According to HSE, the F_O-V_Mg complex in periclase (MgO) (charge 0, spin 1/2, about C4v symmetry, nucleus: O with 6 Mg at 2.08 to 2.14 Å, 2.94 Å from the atom with the most spin, mean of 4 alike) (remark: HSE06, which gave the structure, may spread the hole too far) has a p-orbital spin population in the atom's PAW sphere of 0.024 electrons. At the PBEsol ΔSCF on r2SCAN+rVV10 geometries level, a Si atom (bonded to O and 3 C) of intact adsorbed SiMe3(OH) on clean Rh(111) surface (surface coverage 1.01 nm⁻²) (remark: its lab check passed, but had no case like this; the hole is probably overscreened in this small cell) shows a Si 2p3/2 binding energy (referenced to the Fermi level, calibrated to one measured line) of 100.92 eV. At the LAK on r2SCAN geometries level, a Ga atom (bonded to 5 O; 3.84 Å from the defect) at interstitial H (charge -1; as H on metal; nearest metals In at 1.8 Å, Ga at 2.0 Å, Zn at 2.0 Å, Ga at 2.8 Å and Ga at 3.1 Å) in a-InGaZnO (In:Ga:Zn = 3:2:1) (remark: such values missed their lab check; a learned potential made the glass; usually not the lowest form at this charge) shows a ⁷¹Ga quadrupolar coupling constant C_Q of 23.3 MHz. According to r²SCAN, InSb:Si (F-43m, N_Si = 2.3×10²⁰ cm⁻³, 1.56% of Sb sites) (ordered neutral dopants, r2SCAN+rVV10 lattice parameters of the pristine host, spin-orbit coupling neglected) (remark: not checked against measurements) has a Fermi energy measured down from the top of the valence band in the dopant-free host with as many holes and a uniform neutralizing background of 0.127 eV. At the r2SCAN + T-matrix and Boltzmann transport level, interstitial Pt in 4H-SiC [P63mc] (4H polytype, neutral, averaged over directions) (remark: this method missed its lab check; rough, as it's largely extrapolated to long waves) shows a κ_lat(300 K) at a defect concentration of 1×10²¹ cm⁻³ of 26.0 W/mK. At the optB88-vdW//rev-vdW-DF2 level, the reaction Mo(CH2CHCH2)Cp(CO)2* → Mo(CH2CHCH2)(CO)2* + (Cp)* on Mo(321) (remark: the same calculation in rev-vdW-DF2 missed its lab check; an adsorbate's ring lies on the surface, and has nearly left its metal) shows an ETS − EIS, with the adsorbed reactant as initial state of 0.51 eV. At the ωB97X-D3(BJ) level, the gas-phase ligand exchange AlH(CH3CH(CH3)O)(CH3) + BH3 → AlH2(CH3CH(CH3)O) + BH2CH3 shows a length of the newly formed Al–H bond in the first product of 1.58 Å, a MBO(Al–H) for the new bond in the first product of 0.96, a Hirshfeld charge of Al in the first product of 0.55 e, a B–C internuclear separation for the new bond in the second-listed product of 1.56 Å, a Mayer's bond order for the new boron-carbon bond in the second-listed product of 1.16 and a Hirshfeld atomic charge of B in the second reaction product of 0.18 e. According to PBE0-D3(BJ)//ωB97X-D3(BJ), the gas-phase dissociative electron attachment e⁻ + ScCl2(OSiMe3) → ScCl(OSiMe3)⁻ + Cl (remark: not checked against measurements) has a minimum energy thermochemically required for the reaction at 0 K of 4.22 eV. According to non-spin-polarized r2SCAN+rVV10//rev-vdW-DF2, the reaction Co(CH2CHCH2)* → Co* + CH2CHCH2* on CoSi2(110) (remark: the same calculation in rev-vdW-DF2 missed its lab check; these minima needn't be the lowest) has a forward reaction barrier relative to the local minimum directly before the TS of 0.467 eV and an activation energy for the back reaction from the local minimum just after the saddle point of 0.884 eV. According to r2SCAN+rVV10//rev-vdW-DF2, the reaction HCOOH* → CHOH* + O* on Ir(211) precovered with 1.6 (Cp) per nm² (1.82 nm² cell) (remark: not checked against measurements) has a ΔEr (each adsorbed species calculated separately) of -0.69 eV. At the r²SCAN level, V_Y in cubic O3Y2 (Y site, CN = 6 (O), d_avg = 2.28 Å, M = 1 μB (q = -2), 0 μB (q = -3)) (remark: one charge is never the lowest (negative U); such values missed their lab check) shows a PL FWHM (0 K, electron capture, initial charge -2) of 0.55 eV. At the ωB97M-V/SMD//B3LYP-D4 with no outer waters level, the [Au(C3H3O4)(H2O)] species in an aqueous medium (linear, singlet, ligand bound by 1 carboxyl O, protonated at carboxyl O; ligand, in any protonation state: malonate) shows a highest occupied molecular orbital (HOMO) energy of -9.831 eV, a lowest unoccupied molecular orbital (LUMO) energy (state may be diffuse) of 0.589 eV, a Gibbs energy of solvation in a continuum solvent of -118.4 kJ/mol and a dipole moment of 16.70 D.